Simulation summary

amorphous phase of In-Ga-Zn-O with 1:4:1 cation stoichiometry, O atom (bonded to 1 In, 2 Ga and 1 Zn; 3.20 Å from the defect) at interstitial H (charge -1; as a hydroxyl; nearest metals Ga at 2.5 Å, Ga at 2.6 Å, In at 2.8 Å, Ga at 2.8 Å and Ga at 3.6 Å) | HSE06 on r2SCAN geometries (remark: such values missed their lab check; a learned potential made the glass; metals trap two of the electrons, and in HSE06 such forms are almost never as stable as charge +1) | quadrupole coupling C_Q of ¹⁷O -2.04 MHz
polar o-phase (Pca21) Hf₀.₅Zr₀.₅O₂ (001) layer between two grounded Si-terminated CoSi₂ (001) contacts, 8 cation planes thick, ordered alloy, fluorite-type CoSi2 strained to fit the film, abrupt single-domain model, polarization counted from cubic fluorite, with 1/2 H added for each outermost cation at its top interface, at the bottom electrode | RPBE on r2SCAN+rVV10 geometries (remark: the same calculation in r2SCAN+rVV10 missed its lab check; the electrode is strained by up to 5.1%; includes any change in the interface's bonding) | change in the electron barrier on polarization switching (pointing away from the electrode minus toward it) -0.07 eV